Computed values

WC predicts that Sn at the Sc position (Sn_Sc) (site 2 of 4) in tetragonal InSc₄Y₂N₇ in I4mm, #107 (x_Sn = 12.5%) has a calculated highest occupied to lowest unoccupied eigenvalue gap of 0.000 eV.